Simulation summary

When an O vacancy with added 2 H near the interface of amorphous ZrO2 on amorphous Al2O3 (0.1 Å into the amorphous Al2O3 from interface 1) is calculated with HISS (remark: one site in one model; a metastable level in HSE06; a nearby site is lower; a lower state of another sort isn't counted; the same calculation in HSE06 missed its lab check), the transition level above valence band of amorphous ZrO2 (+2/+1) is 5.06 eV.